Calculated properties

formula, symmetry, system, method, remark, result
gas-phase dissociative ionization e⁻ + Ga(CH2SiMe3)Cl2 → Ga(CH2SiMe3)Cl⁺ + Cl + 2 e⁻, -, -, B2GP-PLYP-D3(BJ)//ωB97X-D3(BJ), not checked against measurements, thermodynamic threshold (T = 0 K) 10.90 eV
a-Al₂O₃ with a surface OH coverage of 7.2 per nm², -, "reaction [C2H5O]* + Mo(cht)(CO)3 → [C2H5O]Mo(cht)(CO)2* + CO (Mo(cht)(CO)3 = tricarbonyl(cycloheptatriene)molybdenum) at a full inhibitor layer of ethanol (bound by EtOH + OH* → C2H5O* + H2O; 5.4 per nm²), 1.11 nm² cell", rev-vdW-DF2//r2SCAN+rVV10, not checked against measurements; one patch of a glass that a learned potential made; the slab has a lower form, adsorbed-product state energy with respect to the isolated reactants 1.53 eV
gallium(III) nitride, -, "interstitial nickel (Niᵢ), charge +2, spin 1, about C3v symmetry, nucleus: Ni with 6 N at 2.08 to 2.33 Å and 6 Ga at 2.29 to 2.63 Å, part of the defect and with the most spin", DD-PBE0 on HSE06 geometries, not checked against measurements, nuclear quadrupole coupling constant e²qQ/h of ⁶¹Ni -1.90 MHz
pristine NiAl (110) facet, -, "surface Ni atom (bonded to 6 Al and 4 Ni, and to N of the adsorbate; level with the adsorbate-free surface's top heavy atom) beside intact adsorbed NH2, coverage 1.08 per nm²", r2SCAN+rVV10, -, distance from Ni to its nearest bonded Al neighbour 2.46 Å; largest bond length d(Ni–Al) 2.58 Å; Ni-Ni bond length (min) 2.82 Å; Ni-Ni bond length (max) 2.98 Å; Ni(surface)-N(adsorbate) bond distance 2.02 Å
CH₂OH(ads) → HCHO(ads) + H(ads) on Si-terminated PtSi(011) (axes b < a < c), -, -, r2SCAN+rVV10//rev-vdW-DF2, the same calculation in rev-vdW-DF2 missed its lab check, activation barrier relative to the adsorbed reactant 0.86 eV
bis(cyclopentadienyl)ruthenium adsorbed on a bare Cu(100) slab, -, "coverage 0.99 per nm², intact", r2SCAN+rVV10, this method missed its lab check, adsorbate binding energy E_b (more negative = stronger binding) -0.91 eV
isolated slab with 2 metal-atom layers built from bulk ferroelectric Pca21 ZrO₂ in the (010) orientation, -, "polar axis c, bare", HSE06 on r2SCAN+rVV10 geometries, "not checked against measurements; the film left that phase as it relaxed, and what it became depends on the search; the k-mesh can miss a band edge", mean ionization potential (IP) of the top and bottom surfaces 8.18 eV; average electron affinity (EA) of the top and bottom surfaces 2.65 eV; calculated electronic band gap (counting any surface states) 5.53 eV
"bare Si(100), with buckled dimers (p(2×2))", -, "gain peak (mostly the symmetric C-H stretch of CH3 bonded to N) in the infrared difference spectrum (after less before, reacting groups only, field normal to the surface, 20 cm-1 line width) of the step SiMe3(NMe2) → SiMe3* + NMe2*, 1.2 nm² cell", r2SCAN+rVV10, the product may have lower forms, wave number (harmonic) 2954 1/cm
polar orthorhombic (Pca21) HfO2 with Mg on 3.12% of the cation sites and compensating vacancies on 1.56% of the O sites, -, "(111) film at -2% biaxial strain, one quasi-random Hf31MgO63 cell, single domain, axis 1 the long one and 3 along the polarization as counted from fluorite", GGA-PBEsol, not checked against measurements, "piezoelectric charge constant d33,f of a clamped film, perpendicular to the film plane -2.62 pm/V"
cyclo[CH₂CH₂CH₂CHCH]* on Si-terminated HfSi(210) (b < c < a setting), -, -, detailed balance with unit sticking on optB88-vdW//rev-vdW-DF2, the same calculation in rev-vdW-DF2 missed its lab check on binding energies, "desorption rate constant at 200 °C, log10(k/s⁻¹) 6.7; desorption rate constant at 300 °C, log10(k/s⁻¹) 8.4; desorption rate constant at 400 °C, log10(k/s⁻¹) 9.6"
single Ni atom on freestanding 1H-WS₂ monolayer with an S divacancy formed by removing the top and bottom S atoms of one column, -, -, r2SCAN+rVV10, not checked against measurements, barrier to cross the sheet from its landing position 2.70 eV
reaction Rh(Cp)* + O* → Rh(cyclo[CCHCHCHCH])* + OH* on Rh(211), -, -, optB88-vdW//rev-vdW-DF2, the same calculation in rev-vdW-DF2 missed its lab check, transition-state energy relative to the separately adsorbed reactants 1.26 eV
Al/Sc-terminated Al₃Sc(111) with H in a subsurface interstitial position, -, "1.1 H atoms/nm², most stable site 2.15 to 4.3 Å deep", rev-vdW-DF2, -, "H vib. freq. (fixed host, min. of 3 modes) 690 1/cm; middle of the three vibrational frequencies of H (host atoms fixed) 1064 1/cm; highest of the three vibrational frequencies of H (host atoms fixed) 1068 1/cm"
vapor-phase ligand metathesis of RuOF₄ with Al(CH₃)₃ giving RuO(CH₃)F₃ and Al(CH₃)₂F, -, -, PW6B95-D3(BJ)//ωB97X-D3(BJ), not checked against measurements, 298 K reaction enthalpy -240.6 kJ mol⁻¹
the gas-phase dissociative electron attachment e⁻ + Ge(allyl)Me3 → Ge(allyl)Me2 + CH3⁻, -, -, PBE0-D3(BJ)//ωB97X-D3(BJ), not checked against measurements, thermodynamic threshold (T = 0 K) 3.38 eV
isolated slab with 4 metal-atom layers built from bulk ferroelectric Pca21 HfO₂ in the (011) orientation, -, "polar axis c, with 3 H2O taken up on each face and 1 × (H⁺ taken off on the positive face and H⁺ added on the negative face) per 37 Å² cell", one-shot HSE06 on r2SCAN+rVV10 orbitals and geometries, this method missed its lab check; some molecules are loosely bound and turn easily; sensitive to the arrangement of H; the k-mesh can miss a band edge, ionisation energy I from bulk E_v at the surface with positive bound charge 7.37 eV; bulk-referenced ionization potential of the negatively polarized surface 7.51 eV
oxygen-deficient Pb-doped rutile TiO₂ (1 Ti-site Pb and 1 O vacancy in 12 f.u.), -, "lowest arrangement found, stress-free, space group Pm, the ideal rutile cell's axes a ≤ b, single domain at 0 K and fixed strain", GGA-PBEsol, "the same calculation in r2SCAN+rVV10 missed its lab check; the rutile cell is partly reconstructed; the rutile cell can't hold a distortion that may lower it; the cell is polar, so this may be a frozen ferroelectric's response; undoped rutile TiO2 comes out much too soft", orientationally averaged static dielectric constant 123; a-axis static dielectric constant 81.4; b-axis static k value 81.4; static dielectric constant along c 206
a-In-Ga-O (In:Ga = 1:1) containing an H_i defect, -, -, DD-PBE0, a learned potential made the glass; not checked against measurements, "site-to-site standard deviation of the minimum single-hop proton migration barrier to another O, q = +1 0.29 eV"
"cobalt-doped HfO₂ in the polar Pca2_1 phase, Co on 6.25% of cation sites with compensating V_O on 3.12% of O sites", -, "stress-free, one quasi-random Hf30Co2O62 cell, uniform polarization reversal with the polar and spacer layers swapping roles", LDA, the same calculation in r2SCAN+rVV10 missed its lab check; real films switch at far lower fields, "intrinsic switching field from the maximum slope of the energy path, forward 12.6 MV/cm; intrinsic E_c from the steepest slope of the path (backward) 8.4 MV/cm"
AlF₃ (amorphous), -, "reaction Al* + 3 F* + 2 SiCl4(g) → Al vacancy + AlFCl2(g) + 2 SiFCl3(g) at a top Al atom (originally bonded to 5 F), 1.39 nm² cell", ωB97M-V//r2SCAN+rVV10, r2SCAN+rVV10 missed its lab check on which materials etch; one site of one small amorphous model, overall reaction energy per atom removed 3.59 eV
an isolated pair of neutral Ti and Tc atoms, -, "lowest electronic state found, classical scattering by the repulsive part of the potential, by centre-of-mass energy", scalar-relativistic CCSD(T), "not checked against measurements; less sure, as one determinant describes the pair poorly", MTCS at 100 eV 3.57 Å²; MTCS at 300 eV 2.35 Å²; MTCS at 1000 eV 1.33 Å²; MTCS at 3000 eV 0.676 Å²
interstitial O in amorphous InGaZnO4 of low density (5.53 g/cm³), -, "at a site where it rests at charge 0 as a peroxide ion, with O bonded to In at 2.29 Å, In at 2.29 Å, and O bonded to In at 2.12 Å, In at 2.22 Å, In at 2.31 Å", HISS, "a learned potential made the glass; not checked against measurements, and a related check on crystals missed; a single hole may be bound too weakly; one site in one model", correlation energy U -0.36 eV
reaction cyclo[CH2CHCHCHCHCH]* → C6H6* + H* on Si-terminated Mo5Si3(110), -, -, harmonic transition-state theory on optB88-vdW//rev-vdW-DF2, the same calculation in rev-vdW-DF2 missed its lab check on barriers, "200 °C forward rate constant, log10(k/s⁻¹) 4.8; 300 °C forward rate constant, log10(k/s⁻¹) 6.3; 400 °C forward rate constant, log10(k/s⁻¹) 7.4; log10 of the reverse rate constant in s⁻¹ at 300 °C, per site at unit coverages 4.4"
the gas-phase dissociative electron attachment e⁻ + CClBrI2 → CClBrI + I⁻, -, -, ωB97M-V//ωB97X-D3(BJ), not checked against measurements, thermodynamic threshold (T = 0 K) -1.36 eV
P21/c-Hf₀.₇₅Zr₀.₂₅O₂, -, "stress-free, one quasi-random Hf24Zr8O64 cell", r2SCAN+rVV10, not checked against measurements, "K_VRH 186 GPa; isotropic aggregate shear modulus, (G_V + G_R)/2 102 GPa"
beta-trisilicon tetranitride, -, "germanium incorporated on the silicon sublattice (Ge_Si), charge 0, atom: Si with 4 N at 1.72 to 1.74 Å, 3.1 Å from the defect", r²SCAN, -, ground-state Bader charge of Si 3.11 e; Bader charge difference Δq of Si (defective minus pristine crystal) 0.00 e
the reaction MoH(Cp)* → MoH* + (Cp)* on Mo/N-terminated β-Mo2N(001), -, -, harmonic transition-state theory on optB88-vdW//rev-vdW-DF2, "the same calculation in rev-vdW-DF2 missed its lab check on barriers; only an estimate, as no saddle converged", "200 °C forward rate constant, log10(k/s⁻¹) -2.7; 300 °C forward rate constant, log10(k/s⁻¹) 0.0; 400 °C forward rate constant, log10(k/s⁻¹) 1.9; log10 of the reverse rate constant in s⁻¹ at 300 °C, per site at unit coverages 7.7"
amorphous In-Ga-Zn oxide (In:Ga:Zn = 10:1:1), -, "O atom (bonded to 4 In; 2.65 Å from the defect) at an O vacancy holding one H (charge +1; as H on metal; the missing O was bonded to 3 In; nearest metals In at 1.9 Å, In at 2.2 Å, In at 2.8 Å, In at 3.3 Å and In at 3.6 Å)", LAK on r2SCAN geometries, such values missed their lab check; a learned potential made the glass, ¹⁷O QCC (C_Q) 2.20 MHz
tetragonal (P42/nmc) ZrO2 with Gd on 12.5% of the cation sites and F on 6.25% of the anion sites, -, "stress-free, one quasi-random Zr28Gd4O60F4 cell", LDA, not checked against measurements, shortest lattice parameter of the pseudocubic cell 5.086 Å; intermediate pseudocubic lattice constant 5.088 Å; longest pseudocubic lattice parameter 5.146 Å
SnF₄(001), -, "ligand transfer F* + TiCl4 → Cl* + TiFCl3, which hands Cl to a top Sn atom (originally bonded to 6 F), 1.65 nm² cell", transition-state theory on rev-vdW-DF2//r2SCAN+rVV10, r2SCAN+rVV10 missed its lab check on barriers, "log10 of the reaction rate per free site (s⁻¹) from the gas at 1 Torr and 150 °C -0.9; log10 of the reaction rate per free site (s⁻¹) from the gas at 1 Torr and 250 °C -0.6; log10 of the reaction rate per free site (s⁻¹) from the gas at 1 Torr and 350 °C -0.4; common logarithm of the elementary-step rate constant in s⁻¹ at 150 °C, referenced to the adsorbed state 8.5; common logarithm of the elementary-step rate constant in s⁻¹ at 250 °C, referenced to the adsorbed state 9.1; common logarithm of the elementary-step rate constant in s⁻¹ at 350 °C, referenced to the adsorbed state 9.5"
La₂Te₅, "Cmcm, #63", "r2SCAN structure, axes a < c < b", r2SCAN+SOC, "without dispersion, so weakly bound layers or chains may lie too far apart", Fermi velocity averaged over the Fermi surface 13.8 ×10⁵ m/s
Cu₃Al, "Pmmn, #59", "freestanding 0.21 nm (100) film, with the a axis shorter than b, 1 atomic layer, 300 K, current along [001]", r²SCAN, not checked against measurements, width-normalized ballistic conductance 4.12 G₀/nm; conductance per unit cross-section in the ballistic limit 1.53 ×10¹⁵ S/m²; ballistic conductance per unit area relative to bulk 1.62; fraction of bulk conductivity at the same constant scattering time 1.91